At the PBE0 level, F6 Hg1 Si1 [R-3, #148] shows a C33 of 51.84 GPa, a C44 of 22.63 GPa, a Poisson's ratio from the Hill-averaged bulk and shear moduli of 0.214, a longitudinal sound speed in the polycrystalline material of 2.711 km/s, a speed of sound (shear waves, polycrystal) of 1.636 km/s and a Debye temperature from elastic wave velocities of 226.0 K.

At the PBEsol+D3(BJ) level, Ba1 Ca1 O1 S1 [P6$_3$mc, #186] shows a C33 of 67.08 GPa, a C44 of 25.81 GPa, a Poisson's ratio from the Hill-averaged bulk and shear moduli of 0.355, a longitudinal sound speed in the polycrystalline material of 4.658 km/s, a speed of sound (shear waves, polycrystal) of 2.206 km/s and a Debye temperature from elastic wave velocities of 254.4 K.

According to HISS, MgScGa2 [P4/mmm] has a C33 of 164.6 GPa, a C44 of 65.27 GPa, a Poisson's ratio from the Hill-averaged bulk and shear moduli of 0.169, a longitudinal sound speed in the polycrystalline material of 5.757 km/s, a speed of sound (shear waves, polycrystal) of 3.632 km/s and a Debye temperature from elastic wave velocities of 454.7 K.

At the DFT-PBEsol level, Ca1 Cu1 Pt1 Si2 [I-4m2, #119] shows a C33 of 205.4 GPa, a C44 of 62.13 GPa, a Poisson's ratio from the Hill-averaged bulk and shear moduli of 0.309, a longitudinal sound speed in the polycrystalline material of 5.123 km/s, a speed of sound (shear waves, polycrystal) of 2.693 km/s and a Debye temperature from elastic wave velocities of 352.4 K.

At the DFT-PBEsol level, Ag4 Cs1 P2 Rb1 [I-4m2, #119] shows a C33 of 101.3 GPa, a C44 of 1.30 GPa, a maximum zone-centre vibrational frequency of the computational cell of 420.2 cm⁻¹ and a Poisson's ratio from the Hill-averaged bulk and shear moduli of 0.430.

According to DFT-PBEsol, B2 Ba1 Hf1 O6 [R-3, #148] has a C33 of 87.28 GPa, a C44 of 23.77 GPa, a Poisson's ratio from the Hill-averaged bulk and shear moduli of 0.319, a longitudinal sound speed in the polycrystalline material of 5.215 km/s, a speed of sound (shear waves, polycrystal) of 2.688 km/s and a Debye temperature from elastic wave velocities of 382.4 K.

According to DFT-PBEsol, TiMo6 [R-3m] has a C33 of 372.9 GPa, a C44 of 132.7 GPa, a Poisson's ratio from the Hill-averaged bulk and shear moduli of 0.309, a longitudinal sound speed in the polycrystalline material of 6.463 km/s, a speed of sound (shear waves, polycrystal) of 3.401 km/s and a Debye temperature from elastic wave velocities of 456.2 K.

At the DFT-PBEsol level, Al2 C1 S1 [I-42d, #122] shows a C33 of 170.2 GPa, a C44 of 94.72 GPa, a Poisson's ratio from the Hill-averaged bulk and shear moduli of 0.259, a longitudinal sound speed in the polycrystalline material of 8.774 km/s, a speed of sound (shear waves, polycrystal) of 5.003 km/s and a Debye temperature from elastic wave velocities of 668.6 K.

According to HISS, Rh2AlSi2 [P-3m1] has a C33 of 410.2 GPa, a C44 of 52.26 GPa, a Poisson's ratio from the Hill-averaged bulk and shear moduli of 0.337, a longitudinal sound speed in the polycrystalline material of 6.695 km/s, a speed of sound (shear waves, polycrystal) of 3.319 km/s and a Debye temperature from elastic wave velocities of 459.9 K.

At the DFT-PBEsol level, Al3 Mo1 Ti4 [I4/mmm, #139] shows a C33 of 150.2 GPa, a C44 of 105.3 GPa, a Poisson's ratio from the Hill-averaged bulk and shear moduli of 0.343, a longitudinal sound speed in the polycrystalline material of 6.418 km/s, a speed of sound (shear waves, polycrystal) of 3.140 km/s and a Debye temperature from elastic wave velocities of 419.9 K.

At the DFT-PBEsol level, HfTi3Sn2C6 [P3m1] shows a C33 of 236.5 GPa, a C44 of 40.57 GPa, a Poisson's ratio from the Hill-averaged bulk and shear moduli of 0.346, a longitudinal sound speed in the polycrystalline material of 6.104 km/s, a speed of sound (shear waves, polycrystal) of 2.965 km/s and a Debye temperature from elastic wave velocities of 408.3 K.

According to DFT-HSE06, Ba1 P1 Ru1 [P4/nmm, #129] has a C33 of 37.82 GPa, a C44 of 3.40 GPa and a Poisson's ratio from the Hill-averaged bulk and shear moduli of 0.273.